First-principles data

MgHfCu2 (space group P4/mmm) | DFT-r2SCAN | volume-normalized absorption cross section of a small nanosphere in water (400–700 nm) 24 μm²/μm³ | volume-normalized absorption cross section of a small nanosphere in water (700–1350 nm) 5.5 μm²/μm³
Ge₂Ir₃SiTi₃ (space group P-62m, no. 189) | DFT-r2SCAN | volume-normalized absorption cross section of a small nanosphere in water (400–700 nm) 11 μm²/μm³ | volume-normalized absorption cross section of a small nanosphere in water (700–1350 nm) 4.2 μm²/μm³
Al₂MgSc (space group P4/mmm, no. 123) | DFT-r2SCAN | volume-normalized absorption cross section of a small nanosphere in water (400–700 nm) 13 μm²/μm³ | volume-normalized absorption cross section of a small nanosphere in water (700–1350 nm) 5.3 μm²/μm³
CNSTi₃ (space group P-3m1, no. 164) | DFT-r2SCAN | volume-normalized absorption cross section of a small nanosphere in water (400–700 nm) 24 μm²/μm³ | volume-normalized absorption cross section of a small nanosphere in water (700–1350 nm) 4.0 μm²/μm³
ordered Ba₀.₅Sr₀.₅Pd (space group Pmc2₁, no. 26) | DFT-r2SCAN | volume-normalized absorption cross section of a small nanosphere in water (400–700 nm) 21 μm²/μm³ | volume-normalized absorption cross section of a small nanosphere in water (700–1350 nm) 6.8 μm²/μm³
CdI2-type Te₂Ti | r2SCAN+rVV10 | volume-normalized absorption cross section of a small nanosphere in water (400–700 nm) 14 μm²/μm³ | volume-normalized absorption cross section of a small nanosphere in water (700–1350 nm) 6.5 μm²/μm³
BaIn₂Rh₂ (space group I4/mmm, no. 139) | DFT-r2SCAN | volume-normalized absorption cross section of a small nanosphere in water (400–700 nm) 24 μm²/μm³ | volume-normalized absorption cross section of a small nanosphere in water (700–1350 nm) 5.7 μm²/μm³
AuBi3 (space group P21/m) | r2SCAN+rVV10 | volume-normalized absorption cross section of a small nanosphere in water (400–700 nm) 9.3 μm²/μm³ | volume-normalized absorption cross section of a small nanosphere in water (700–1350 nm) 2.6 μm²/μm³
Sb₂Ta₃V₃ (space group R32, no. 155) | DFT-r2SCAN | volume-normalized absorption cross section of a small nanosphere in water (400–700 nm) 12 μm²/μm³ | volume-normalized absorption cross section of a small nanosphere in water (700–1350 nm) 3.6 μm²/μm³
YPtZnGe2 (space group I-4m2) | DFT-r2SCAN | volume-normalized absorption cross section of a small nanosphere in water (400–700 nm) 14 μm²/μm³ | volume-normalized absorption cross section of a small nanosphere in water (700–1350 nm) 4.3 μm²/μm³
Ag₃AlSr (space group Cmcm, no. 63) | DFT-r2SCAN | volume-normalized absorption cross section of a small nanosphere in water (400–700 nm) 27 μm²/μm³ | volume-normalized absorption cross section of a small nanosphere in water (700–1350 nm) 3.8 μm²/μm³
Co2Pd (space group P-3m1) | DFT-r2SCAN | volume-normalized absorption cross section of a small nanosphere in water (400–700 nm) 13 μm²/μm³ | volume-normalized absorption cross section of a small nanosphere in water (700–1350 nm) 2.5 μm²/μm³